Simulation summary

## Zn2CoMn in No. 139
SevenNet-l3i5 (machine-learned potential) results
remark: doubtful: it relaxed to a cell whose proportions differ from the given one's by over 8%
bulk modulus: 149 GPa